Simulation summary

crystal & case & method & remark & W 4f7/2 binding energy (referenced to the Fermi level, calibrated to one measured line) [eV] & ΔE$_{B}$(W 4f7/2) relative to the substrate line [eV] \\
\hline
clean (110) surface of tungsten & surface W atom (bonded to 10 W, and to N of the adsorbate; 0.1 Å above the adsorbate-free surface's top heavy atom; one of 2 alike) beside the adsorbed product of the step NH3 → NH2* + H* (NH3 dissociates at a bond to H), adsorbate coverage of 0.88 per nm² & RPBE ΔSCF on r²SCAN+rVV10 geometries & its lab check passed, but had no case like this; the product may have lower forms & 31.30 & -0.09 \\